Calculated properties

PbCdSn2S4 [Pm], neutral Sn vacancy (3-fold site), 32-atom cell, from the pure elements by LAK (remark: doubtful: it includes the strain energy of another functional's geometry) -> defect formation energy -0.1 eV
Hf2TiS4Se2, sheet by r2SCAN meta-GGA -> cell parameter a 3.620 Å, b-axis lattice constant 18.78 Å, separation of the outermost nuclei along the surface normal 3.114 Å
HfV3Ga2N2 [P3m1], neutral Va_{Ga} center (next to 6 Ga, 3 Hf and 3 V), 32-atom supercell by HSE06 hybrid DFT -> density of states N(E) averaged over approximately EF ± 0.4 eV 0.479 states/eV per atom
Li2HgHF6 [C2/m], neutral Vac_{Li} center, 30 atoms per supercell, pure elements as reference by vdW-DF2 (remark: doubtful: it includes the strain energy of another functional's geometry) -> defect formation energy 7.0 eV
Ag2TeI6 [P-31m] by r2SCAN meta-GGA (remark: doubtful) -> hole eff. mass (directional harmonic avg.) 0.992 m_0
(10-11) Nb6Cu7 surface [R-3m], film 12.6 angstroms in thickness by r2SCAN+SOC -> work function 3.9 eV
(11-20) RbSnInCl6 surface [P312], film 3.5 angstroms in thickness by HSE06 hybrid DFT -> CBM depth below vacuum 3.5 eV
famatinite-type Cu3SbSe4, Mg_{Sb} center, 1/4 substitution by HSE06 hybrid DFT -> substitutional energy -0.3 eV